Simulation summary

orthorhombic ordered La2S0.5Se2.5 (Immm), (100) surface, 4.3 Å film; PBEsol; ionization potential 5.42 eV